At the r²SCAN level, titanium arsenide (TiAs) (#194) (+4.5% uniaxial strain along [11-20]) shows a strain averaged over the two transverse directions of -1.184 %.

According to r²SCAN, ordered Sn$_{0.25}$Ge$_{1.75}$C (#156) (+1% uniaxial strain along [11-20]) has a strain averaged over the two transverse directions of -0.214 %.

At the r²SCAN level, GaAlNP (P3m1) (+1.5% uniaxial strain along [0001]) shows a strain averaged over the two transverse directions of -0.361 %.

According to r²SCAN, tetragonal scheelite BiVO4 (I41/a) (-1% uniaxial strain along [001]) has a strain averaged over the two transverse directions of 0.305 %.

According to r²SCAN+D3(BJ), Hf2ZrSe2Te4 (P3m1) (+0.8% uniaxial strain along [11-20]) has a strain averaged over the two transverse directions of -0.167 %.

At the r²SCAN level, Al$_{5}$C$_{3}$N (#186) (+0.5% uniaxial strain along [11-20]) shows a strain averaged over the two transverse directions of -0.106 %.

At the r²SCAN level, Cd3HgSTe3 (P3m1) (-1.5% uniaxial strain along [11-20]) shows a strain averaged over the two transverse directions of 0.507 %.

According to r²SCAN, ordered In$_{0.2}$Ga$_{0.8}$P (#160) (-2% uniaxial strain along [0001]) has a strain averaged over the two transverse directions of 0.407 %.